Computed values

[r2SCAN+rVV10] free-standing (100) slab of monoclinic (P21/c) HfO₂ with 7 cation layers, before adsorption (remark: not checked against measurements): mean metal–ligand bond distance ⟨d⟩ in metal layer 7 numbered from the termination with the higher vacuum level = 2.043 Å
[r2SCAN+rVV10] a free-standing (001) film of 8 cation layers cut from polar orthorhombic (Pca21) Hf0.5Zr0.5O2, polar axis c, Hf and Zr in alternate planes, with 1 × (OH⁻ added on the positive face and H⁺ added on the negative face) per 26 Å² cell (remark: not checked against measurements): average bond distance in metal layer 7 counting from the positively polarised surface = 2.140 Å, average bond distance in metal layer 8 counting from the positively polarised surface = 2.100 Å
[r2SCAN+rVV10] free-standing (011) slab of polar orthorhombic (Pca21) ZrO₂ with 8 cation layers, polar along c, each face with 1 NH in place of 1 O per 38 Å² surface cell, polarity labels refer to the as-cut slab (remark: not checked against measurements; the film left that phase as it relaxed, and what it became depends on the search): average bond distance in metal layer 7 counting from the positively polarised surface = 2.152 Å, average bond distance in metal layer 8 counting from the positively polarised surface = 2.128 Å